Crystal  Space group  Functional  Remark  Magnetic moment [μB/atom]
orthorhombic GeO16Pb7  Immm  DFT-r2SCAN  -  0.00
Ge2SeS  Pmc21  HSE06+D3  -  0.00
orthorhombic Sc6Ni2Ge (scandium nickel germanide)  Immm  DFT-r2SCAN  -  0.00
Li4Cu3Mn3Sn2O16  Cm  DFT-r2SCAN  the magnetic order is undecided  0.23
rhombohedral Cd4ZnS5 (cadmium zinc sulfide)  R3m  r2SCAN+rVV10  -  0.00
IrZn4  I4/m  DFT-PBEsol  -  0.00
SrZr(AsO4)2  C2/m  r2SCANh  -  0.00
TiPtGa  P63/mmc  DFT-r2SCAN  -  0.00